Relaxed structures from a DFT study of the gas-phase insertion IrH(CO)4 + SiF2 → Ir(SiHF2)(CO)4

They can include metastable forms and fragments. Learned potentials proposed many of the starting structures.

A free molecule (4 C, 2 F, 1 H, 1 Ir, 4 O and 1 Si atoms, singlet), relaxed in ωB97X-D3(BJ):
13
pbc="F F F"
Ir -0.25 0.181 0.516
C -1.057 0.859 2.207
O -1.515 1.246 3.169
C 0.382 1.911 -0.114
O 0.759 2.914 -0.497
C -1.905 -0.516 -0.221
O -2.865 -0.933 -0.672
C 1.022 -1.008 1.373
O 1.775 -1.715 1.856
F 2.269 -0.25 -1.596
Si 0.716 -0.636 -1.507
H 0.641 -2.097 -1.727
F 0.029 0.044 -2.785

The reactants' complex (4 C, 2 F, 1 H, 1 Ir, 4 O and 1 Si atoms, singlet), relaxed in ωB97X-D3(BJ):
13
pbc="F F F"
Ir -0.344 -0.123 0.6
C 0.317 1.619 -0.092
O 0.701 2.601 -0.502
C -1.156 0.493 2.295
O -1.631 0.812 3.275
C 1.404 -0.865 0.99
O 2.399 -1.354 1.247
C -1.752 -0.344 -0.714
O -2.599 -0.528 -1.451
H -0.821 -1.611 1.028
F 0.165 0.279 -2.851
Si 1.006 -0.923 -2.139
F 2.311 -0.055 -1.687
